Within CCSD(T)//ωB97X-D3(BJ), the dipolar dissociation (DD) channel e⁻ + GeF4(OH2) → F⁻ + [GeF3(OH2)]⁺ + e⁻ (gas phase) (remark: not checked against measurements) is found to have a thermodynamic threshold energy at 0 K of 9.62 eV.
the gas-phase dissociative ionization e⁻ + MgCp2(OH2) → MgCp2⁺ + H2O + 2 e⁻ was studied in PBE0-D3(BJ)//ωB97X-D3(BJ) (remark: not checked against measurements), where its thermodynamic threshold energy at 0 K equals 8.02 eV.
Within ωB97M-V//ωB97X-D3(BJ), the gas-phase dissociative ionization e⁻ + Te(OH)(OtBu) → Te(OtBu) + OH⁺ + 2 e⁻ (remark: not checked against measurements) is found to have a thermodynamic threshold energy at 0 K of 15.81 eV.
Within r2SCAN-D4//ωB97X-D3(BJ), the gas-phase dissociative electron attachment e⁻ + Nb(iPr)Cl4 → Nb(iPr)Cl3 + Cl⁻ (remark: not checked against measurements) is found to have a thermodynamic threshold energy at 0 K of -0.22 eV.
Within r2SCAN-D4//ωB97X-D3(BJ), the gas-phase ion-pair formation e⁻ + CoCp(SMe2) → CoCp⁻ + Me2S⁺ + e⁻ (remark: not checked against measurements; a structure keeps a stray imaginary mode) is found to have a thermodynamic threshold energy at 0 K of 9.10 eV.
the gas-phase dissociative electron attachment e⁻ + W(O)Et4 → W(O)Et3 + C2H5⁻ was studied in PBE0-D3(BJ)//ωB97X-D3(BJ) (remark: not checked against measurements), where its thermodynamic threshold energy at 0 K equals 2.11 eV.
Within CCSD(T)//ωB97X-D3(BJ), the gas-phase ion-pair formation e⁻ + HNsBu2 → CH3CH2CH(CH3)NHC(CH3)CH2CH3⁺ + H⁻ + e⁻ (parent molecule: di-sec-butylamine) (remark: not checked against measurements) is found to have a thermodynamic threshold energy at 0 K of 7.79 eV.
Within B2GP-PLYP-D3(BJ)//ωB97X-D3(BJ), the gas-phase ion-pair formation e⁻ + YH(NEtMe)2 → Y(NEtMe)2⁺ (rearranged) + H⁻ + e⁻ (remark: not checked against measurements) is found to have a thermodynamic threshold energy at 0 K of 7.26 eV.
the appearance of H⁺ from gaseous AsH2(NiPr2) under electron impact (co-products: AsH(NiPr2) + 2 e⁻) was studied in B2GP-PLYP-D3(BJ)//ωB97X-D3(BJ) (remark: not checked against measurements), where its thermodynamic threshold energy at 0 K equals 16.23 eV.
Within B2GP-PLYP-D3(BJ)//ωB97X-D3(BJ), the gas-phase dissociative ionization e⁻ + VH(vinyl)3 → VH(vinyl)2 + C2H3⁺ + 2 e⁻ (remark: not checked against measurements) is found to have a thermodynamic threshold energy at 0 K of 10.94 eV.
the gas-phase dissociative electron attachment e⁻ + YCl3(PMe3) → YCl2(PMe3) + Cl⁻ was studied in PBE0-D3(BJ)//ωB97X-D3(BJ) (remark: not checked against measurements), where its thermodynamic threshold energy at 0 K equals 2.20 eV.
the gas-phase dissociative ionization e⁻ + AuMe(PMe3) → AuMe + PMe3⁺ + 2 e⁻ was studied in CCSD(T)//ωB97X-D3(BJ) (remark: not checked against measurements), where its thermodynamic threshold energy at 0 K equals 9.82 eV.